DFT results

According to DFT-PBEsol, the neutral point defect V_Ca in orthorhombic CdPdCa in No. 62 (24-atom cell) has a density of states within about 0.4 eV of the Fermi energy of 0.400 states/eV per atom.
At the DFT-HSE06 level, tetragonal Co2RhFe in No. 119 (remark: doubtful: it includes the strain energy of another functional's geometry) shows an E_form of -0.3 eV per atom.
At the HSEsol level, a (110) film of MoIr (about 10 Å thick ({100} on the underlying cubic axes), with Cu for the outermost Ir) shows a density of states within about 0.2 eV of the Fermi energy of 0.608 states/eV per atom.
At the r²SCAN+SOC level, the (100) surface plane of tetragonal PdLaGeN in No. 129 (7.9 Å film) shows a specific surface energy of 1.1 J/m2.
At the DFT-PBEsol level, tetragonal SnFe8 in No. 139 shows an a-axis lattice constant of 7.523 angstrom, a c of 3.563 angstrom, a density ρ of 9.311 g/cm^3, a mean distance to the closest neighbouring atom of 2.299 angstrom and a shortest interatomic distance d_min of 2.228 angstrom.
At the DFT-r2SCAN level, the point defect P_N (next to 6 Ta) in hexagonal MoTa2N3 in No. 187 (1 in 12) shows a substitutional energy of 3.1 eV.
At the DFT-HSE06 level, orthorhombic Ga3In2AlAs2Sb4 in No. 21 shows an E_form of 0.0 eV per atom.
At the DFT-PBEsol level, the (110) surface plane of cubic AlIrMnNb in No. 216 (6.4 Å film) shows a specific surface energy of 2.5 J/m2.
According to OFR2, the point defect Br_Se in tetragonal NiY5Se4 in No. 87 (1 in 12) has a density of states within about 0.4 eV of the Fermi energy of 0.595 states/eV per atom.
According to DFT-PBEsol, orthorhombic copper aluminate (CuAl2O4) in No. 70 has an a-axis lattice constant of 8.078 angstrom, a b-axis length of 8.079 angstrom and a c of 8.081 angstrom.
According to PET-MAD-S 1.6 (machine-learned potential), tetragonal Rh4RuHf5 in No. 123 has a min. optical phonon freq. at Γ (imag. as negative) of 33.75 cm⁻¹.
At the DFT-r2SCAN level, a (100)-cut slab of Co4FeGe (about 15 Å thick (on the ordered crystal's own axes), with Ni for the outermost Co) shows a density of states within about 0.2 eV of the Fermi energy of 0.816 states/eV per atom, a spin polarisation near the Fermi level of -58.58 % and a largest single-site spin moment (m_max) of 2.972 μB.
According to DFT-PBEsol, a (001)-cut slab of Ir2ZrSi (about 10 Å thick (on the ordered crystal's own axes), with Ru for the outermost Ir) has a vacuum work function of 3.8 eV.
At the v2-sregTM level, orthorhombic Al3AgTi2 in No. 65 shows a density of states within about 0.2 eV of the Fermi energy of 0.478 states/eV per atom.
According to DFT-HSE06, the point defect Cr_Ru in trigonal RuLaSbO6 in No. 149 (1 in 6) has a substitutional energy of -2.9 eV.
At the r²SCAN+D3(BJ) level, the (11-20) surface plane of rhombohedral ordered Cd0.25Zn0.75S in No. 160 (9.6 Å film) shows an E_vac − E_CBM of 3.6 eV.
At the DFT-HSE06 level, the (100) surface plane of tetragonal Zn5Zr2Sc in No. 139 (11.1 Å film) shows a density of states within about 0.2 eV of the Fermi energy of 0.551 states/eV per atom.
According to DFT-r2SCAN, the point defect Si_Ge in orthorhombic Ag2MgGeS4 in No. 31 (1 in 4) has a substitutional energy of -1.1 eV.
At the r²SCAN+rVV10 level, La2Ir3Ga in R-3m shows a density of states within about 0.4 eV of the Fermi energy of 0.511 states/eV per atom.
At the HISS level, the (110) surface plane of cubic AlCoFe2 in No. 216 (9.9 Å film) (remark: doubtful: the cells may be in different spin or electronic states, so their differences needn't come from the stated change) shows a vacuum work function of 4.9 eV.
According to r²SCAN+SOC, the (311) surface plane of fluorite-type platinum dialuminide (3.6 Å film) has a vacuum work function of 4.3 eV.
According to MS0, the point defect Ag_Y in ThSi2-type yttrium disilicide (10% Ag) has a density of states within about 0.4 eV of the Fermi energy of 0.418 states/eV per atom.
According to PBEsol+DMFT, a (001)-cut slab of VScSb (about 13 Å thick (on the ordered crystal's own axes)) has a largest lasting magnetic moment of any d shell in the paramagnetic regime of 1.147 μB, a maximum instantaneous local moment of a d shell of 2.301 μB and a mass enhancement m*/m of 1.573.
According to DFT-HSE06, a neutral Ca-on-Sr antisite in Sr2CaGa2Ge2 in Immm (35-atom cell) has a density of states within about 0.4 eV of the Fermi energy of 0.240 states/eV per atom.
At the WC level, the (100) surface plane of tetragonal Cu2AgNi in No. 139 (3.7 Å film) (remark: doubtful: it includes the strain energy of another functional's geometry) shows a specific surface energy of 1.8 J/m2.
According to DFT-PBEsol, monoclinic SnSr5Se6 in No. 12 (remark: doubtful) has a reciprocal of the direction-averaged inverse hole effective mass of 2.235 mₑ.
At the r²SCAN+rVV10 level, rock-salt scandium monosulfide in No. 225 shows a density of states within about 0.4 eV of the Fermi energy of 0.523 states/eV per atom.
According to DFT-HSE06, orthorhombic ZrSSe in No. 62 has a computed energy gap of 0.3 eV. Measurements on ZrSSe (P-3m1) find a band gap of 1.46 eV (single crystal, n-type, approximate).
According to TM, the (100) surface plane of monoclinic B5As3Sb2 in No. 5 (11.7 Å film) has a computed direct gap E_g,dir of 0.301 eV.
According to HISS, rhombohedral Sn3S4Se2 in No. 146 has an electron effective mass m* of 0.41 mₑ.
According to DFT-HSE06, the point defect Ir_V in zircon-type yttrium orthovanadate (25% Ir) has an a-axis lattice constant of 7.142 angstrom, a c of 6.359 angstrom, an average distance from the dopant site to its 4 nearest neighbors of 1.828 angstrom and a volumetric strain based on volume per atom of 2.078 %.
At the DFT-r2SCAN level, As substituting for P in PdP3 in Im-3 (1 in 24) shows a density of states within about 0.4 eV of the Fermi energy of 0.380 states/eV per atom.